According to DFT (PBEsol), neutral V_Zr in ZnZrO₃ (#161) (supercell of 40 atoms) has an average displacement of first-nearest-neighbor atoms away from the defect site of 0.201 Å and a maximum atomic displacement in the host lattice of 0.463 Å.
At the DFT (PBEsol) level, the W₃Mo₂ (0 1 0) surface (#69) (4.5-Å-thick slab) shows a density of electronic states g(E) within roughly 0.2 eV on either side of the Fermi level of 0.924 states/eV per atom.
According to DFT (PBEsol), InAlGa2O6 (R3) has an enthalpy of formation of -2.15 eV atom⁻¹.
According to DFT (PBEsol), Au₄Ag (#12) has a density of electronic states g(E) within roughly 0.2 eV on either side of the Fermi level of 0.276 states/eV per atom.
According to r2SCAN meta-GGA, the t-HfO₂ (1 0 0) surface (5.3-Å-thick slab) has an IP of 4.92 eV.
According to r2SCAN meta-GGA, WMoN (P2/m) has an average volume per atom of 12.0 Å^3/atom.
According to rVV10, Sc₂Ge₂SeS₄ (#156) has a directionally averaged hole effective mass (harmonic mean) of 0.716 m₀ and a max. Γ phonon freq. (computed cell) of 322.5 cm^-1.
At the r2SCAN meta-GGA level, Ga2Al3P5 (Cm) shows an a of 12.81 Å, a cell length b of 3.866 Å and a length of lattice vector c of 9.461 Å.
According to DFT-LDA, a sheet of WSeTe (#186) (N = 2 layers) (remark: doubtful) has an IP of 4.15 eV.
According to SevenNet-l3i5 (machine-learned potential), Hf₄Zr₃ScSi₄Ge₄ (#8) has a VRH shear modulus G of 55.52 GPa, an isotropic Young's modulus in the Voigt–Reuss–Hill (VRH) scheme of 145.8 GPa, a max. Γ phonon freq. (computed cell) of 367.4 cm^-1 and an energy of mixing ΔE_mix (reference states: HfZrSiGe and HfScSiGe, both in space group Pmn21) of -0.700 meV/atom.
According to PET-OMAD-S (machine-learned potential), N_C (site 5 of 5) in TaSi₄C₅ (#156) (1 out of 20) has a substitution energy E_sub of -1.15 eV.
At the optB86b-vdW level, ZrTi (#164) (remark: doubtful: it includes the strain energy of another functional's geometry) shows an enthalpy of formation of 0.06 eV atom⁻¹.
According to PBE+D3(BJ), HfSn₃Se₈ (#10) has an a of 6.031 Å, a cell length b of 3.800 Å, a length of lattice vector c of 13.27 Å, a ρ_calc of 6.369 g/cc, an average distance from each atom to its closest neighbor of 2.704 Å and an angle between the a and c axes of the conventional cell of 91.08 degrees.
According to DFT-LDA, the CrB-type NiB (0 0 1) surface (8.9-Å-thick slab) (remark: doubtful: it includes the strain energy of another functional's geometry) has a surface energy σ of 2.99 J/m^2.
At the HSE06@PBE level, a sheet of Sb₂S₃ (#62) (N = 3 layers) (remark: doubtful: the step to a band edge, which was taken from another method's bands, may not hold here) shows an electron affinity χ of 3.97 eV.
According to SevenNet-l3i5 (machine-learned potential), neutral V_Cu (site 4 of 4) in AuCu₂I₃ (#156) (vs. pure elements, 36 atoms/cell) has a formation energy E_f of -0.42 eV.
At the DFT (PBE) level, Na_Hf in HfTi₂C₃ (#164) (1 out of 4) shows a density of electronic states g(E) within roughly 0.4 eV on either side of the Fermi level of 0.280 states/eV per atom.
At the rigid-ion Morse (force field) level, Sr₂ZrSnO₆ (#127) shows an average volume per atom of 13.8 Å^3/atom.
At the PBE+D3(BJ) level, NbW3S8 (Pmm2) shows a density of electronic states g(E) within roughly 0.4 eV on either side of the Fermi level of 0.228 states/eV per atom.
At the DFT (PBE) level, I_S (site 3 of 4) in a sheet of Mo₃S₄Se₂ (1 out of 12) (remark: doubtful) shows an IP of 3.98 eV.
At the DFT (PBEsol) level, the B-Ta₂O₅ (0 0 1) surface (8.1-Å-thick slab) shows a surface energy σ of 1.63 J/m^2.
At the r2SCAN meta-GGA level, neutral V_Ga (next to 1 As and 3 Bi) in Ga₂AsBi (#160) (supercell of 28 atoms) shows a density of electronic states g(E) within roughly 0.4 eV on either side of the Fermi level of 0.200 states/eV per atom.
According to DFT (PBEsol), Sr₂GaVO₆ (#225) has an average electronic part of the relative permittivity of 6.343.
According to SCAN, the Sc₃AlN₄ (11-20) surface (#166) (6.3-Å-thick slab) has a calculated VBM–CBM gap of 1.51 eV.